Computed values

rev-vdW-DF2 predicts that a 5-atom Co cluster on α-cristobalite SiO2(101) with 4.9 Cl per nm² (lowest form found, unreacted with the surface) (remark: the same calculation in r2SCAN+rVV10 missed its lab check; an atom lies within the surface; may include a change of the surface itself; includes the cost of raising sunken adatoms to the surface; rests on an intact structure that is metastable against reacting with the surface; a cluster changed between flat and heaped in this method; the flat form may be barely stable, or a saddle; the heaped form may be barely stable, or a saddle) has an energy to detach one atom as an isolated adatom of 2.31 eV.
rev-vdW-DF2 predicts that Cu3/H-Si(111), with one H on every top Si atom (best structure from the search, no reaction with the substrate) (remark: the same calculation in r2SCAN+rVV10 missed its lab check; an atom lies within the surface; includes the cost of raising sunken adatoms to the surface; includes a change of depth between the clusters; rests on an intact structure that is metastable against reacting with the surface) has an energy to detach one atom as an isolated adatom of 0.63 eV.